First-principles data

Formula  Case  Method  Remark  Al-N bond length in the transition state (breaking bond) [Å]  Magnitude of the imaginary frequency at the transition state in the rigid-slab approximation [cm⁻¹]  net adsorbate charge at the transition state from Bader analysis [e]  ZPE correction to Ea,fwd [eV]
the reaction Al(CH3CH(CH2)CH3)2(Me-amd)* → Al(CH3CH(CH2)CH3)2* + Me-amd* on Al/Ni-terminated NiAl(110)  Me-amd: N,N'-dimethylacetamidinate  rev-vdW-DF2  -  2.57  37  -0.34  -0.03
reaction AlH2(Me-amd)* → AlH2* + Me-amd* on Al-terminated θ-CuAl2(001)  Me-amd: N,N'-dimethylacetamidinate  rev-vdW-DF2  DFT didn't follow the whole path  3.01  68  -1.58  0.00